Calculated properties

Within r2SCANh, Cs2GeIF5 (space group R32) is found to have a calculated minimum direct energy gap of 4.20 eV, a density of 3.76 g cm⁻³ and a signed distance to the hull of all other phases (positive above) of 66 meV/atom.

Ba2InS3Br (space group Amm2) was studied in HSE, where its calculated minimum direct energy gap equals 3.12 eV.

KMoF4 (space group C2/m) was studied in HSE, where its calculated minimum direct energy gap equals 3.72 eV.

Within HSE, SnIBr (space group Pnma) is found to have a calculated minimum direct energy gap of 2.98 eV.

BeNiO3 (space group R3m) was studied in HSE, where its calculated minimum direct energy gap equals 2.00 eV.

Within HSE, Lu2TeO6 (space group P-31c) is found to have a calculated minimum direct energy gap of 5.04 eV, a density of 8.08 g cm⁻³ and a signed distance to the hull of all other phases (positive above) of 96 meV/atom.

Within HSE, Pb2OBrCl (space group Cmme) is found to have a calculated minimum direct energy gap of 3.08 eV.

Within HSE, ErOF (space group P4/nmm) (remark: 4f levels left out) is found to have a calculated minimum direct energy gap of 4.53 eV.

Ag2PtCl6 (space group R-3) was studied in HSE, where its calculated minimum direct energy gap equals 2.81 eV.

Li3ScCl6 (space group C2) was studied in HSE, where its calculated minimum direct energy gap equals 5.52 eV.

BiCl3 (space group Cmc21) was studied in HSE, where its calculated minimum direct energy gap equals 4.10 eV.

Mg2ThSe4 (space group Cccm) was studied in HSE, where its calculated minimum direct energy gap equals 2.20 eV.

CsLa2I4Cl (space group I4/mcm) was studied in HSE06+D3, where its calculated minimum direct energy gap equals 0.83 eV and its density equals 5.59 g cm⁻³.

Within HSE, BaAuF (space group Pnma) is found to have a calculated minimum direct energy gap of 0.97 eV.

Within r2SCAN+U, Mo2HF7 (space group I41md) is found to have a calculated minimum direct energy gap of 4.01 eV.

KVB2O6 (space group Cc) was studied in HSE, where its calculated minimum direct energy gap equals 4.04 eV.